DFT results

[r2SCAN] Fe5IrSi2 (space group P-4m2): volume-specific absorption cross-section σ_abs/V of a small sphere in H₂O (400–700 nm) = 14 μm²/μm³, volume-specific absorption cross-section σ_abs/V of a small sphere in H₂O (700–1350 nm) = 5.8 μm²/μm³